We ran DFT-PBEsol on HgPb3S3Se (R3m) and found that its theoretical smallest direct gap is 0.486 eV.
We ran PET-OMAD-S (machine-learned potential) on ordered Hf0.75Zr0.25O2 (I-42m) ((001) in-plane biaxial strain of +2%, no out-of-plane cell relaxation) and found that its energy relative to the unstrained cell is 15.49 meV/atom and its mean in-plane stress, positive in tension is 11.02 GPa.
When Mg3Nb2O8 (C2/m) (-3% [100] uniaxial strain) is calculated with DFT-PBEsol, the median energy of the optical transitions is 8.116 eV, the energy relative to the unstrained cell is 4.901 meV/atom and the uniaxial stress, positive in tension is -4.263 GPa.
We ran PET-MAD-S 1.6 (machine-learned potential) on O3SnSr (R-3) and found that its elastic constant C44 is 51.25 GPa, its Poisson's ratio (Hill average) is 0.315, its longitudinal speed of sound in a polycrystal is 5.798 km/s, its transverse speed of sound in a polycrystal is 3.012 km/s and its elastic Debye temperature is 409.6 K.
When Sc2Cr2CSi2 (C2/m) is calculated with DFT-PBEsol, the volume is 14 Å³/atom.
We ran DFT (r2SCAN) on K2O4U (I4/mmm) (ε_biax = +3% in the (100) plane) and found that its lowest optical phonon at the zone centre (negative if imaginary) is 88.72 cm⁻¹, its mean electronic relative permittivity is 3.484 and its long-wavelength refractive index (mean over directions) is 1.867.
When WMoAs2Br2 (P3m1) (+1% biaxial strain in the (0001) plane) is calculated with GW (G₀W₀@PBEsol), the theoretical band gap is 0.8 eV.
When MgP2Pb (I-42d) (+2.4% [001] uniaxial strain) is calculated with hybrid DFT (HSE06), the theoretical smallest direct gap is 1.083 eV, the hole mass (harmonic mean over directions) is 0.228 m_e, the median energy of the optical transitions is 4.056 eV, the energy relative to the unstrained cell is 2.219 meV/atom and the uniaxial stress, positive in tension is 1.178 GPa.